Formula, Symmetry, Functional, Photon energy at which the direct absorption coefficient reaches 1 μm⁻¹ [eV], Calculated absorption onset relative to the band gap [eV], Photon energy at which the direct absorption coefficient reaches 10 μm⁻¹ [eV], Absorption coefficient at 589 nm from direct transitions [per μm], Ideal solar conversion efficiency of a 0.5 micron thick PV cell without phonon-assisted absorption [%]
NaCmTiO4, No. 129, r2SCAN shifted to the HSE06 gap, 3.93, 0.38, 5.19, 0.00, 0.4
C3H9Li2NO7S, P-1, r2SCAN+rVV10 shifted to the HSE06 gap, 7.31, 0.12, 7.92, 0.00, 0.0
SrCoO3, No. 33, r2SCAN+U shifted to the HSE06 gap, 3.09, 0.17, 3.14, 0.00, 3.5
NaLiCaBr4, No. 74, r2SCAN+rVV10 shifted to the HSE06 gap, 5.91, 0.13, 6.61, 0.00, 0.0